First-principles data

Q: What does LDA give for Ga2STe2 (Imm2) (at 6 GPa)?
A: The computed direct gap Eg,dir is 1.117 eV.